With r²SCAN+SOC, we obtain for Al at the Zn position (AlZn) (site 2 of 2) in Pd12Zn3Bi [P4/mmm, tetragonal] (1 out of 6) a density of states within about 0.4 eV of the Fermi energy of 0.718 states/eV per atom.
Calculations on V4Co4SiGe3 [P-43m, cubic] with WC yield a conduction-band effective mass of 0.38 m_e.
With DFT (r2SCAN), we obtain for Cd at the Mg position (CdMg) in Mg2Y3Al [P-3m1, trigonal] (1 out of 12) a density of states within about 0.4 eV of the Fermi energy of 0.778 states/eV per atom.
Calculations on InGa2Te4(1 0 1) [I-42m, tetragonal] (16.3 Å thin film) with DFT (PBEsol) yield a γ_surf of 0.28 J/m^2.